First-principles data

| Formula | System | Method | Remark | ³¹P HFC Axx (principal value of smallest magnitude) [MHz] | Intermediate-magnitude principal value of the ³¹P hyperfine tensor [MHz] | Strongest principal phosphorus-31 hyperfine coupling [MHz] |
|---|---|---|---|---|---|---|
| 3C-GaP | Ga-site Pt (PtGa), charge +1, spin 1, about Cs symmetry, nucleus: P with 4 Ga at 2.36 to 2.37 Å, 5.93 Å from the atom with the most spin, mean of 3 alike | DFT-HSE06 | the ground state is unsure; the isotropic part lacks core polarization | 15.4 | 15.7 | 29.7 |